Computed values

HSE06 ΔSCF on r2SCAN geometries predicts that mercury substituting for indium (Hg$_{\mathrm{In}}$) in zinc-blende InP (charge -1, atom: P with 3 In at 2.53 Å and 1 Hg at 2.54 Å, 2.5 Å from the defect) (remark: such values missed their lab check, which had only other elements; one k-point can split like atoms by about 0.3 eV) has a P 2p XPS chemical shift relative to the defect-free host of -0.46 eV.